Simulation summary

Within HISS, the Ta$_\text{i}$ defect in monoclinic hafnia (μ$_{tot}$(q = +4) = 1 μB, μ$_{tot}$(q = +3) = 0 μB) (remark: the spin is unsure; an unsure charge correction; the host also self-traps holes; such barriers missed their lab check, and real ones can be far lower) is found to have a hole capture barrier E$_{b}$ (classical, CCD, initial charge state q = +3) of 2.46 eV and a Marcus-theory energy barrier to hole capture, initial charge +3 of 2.49 eV.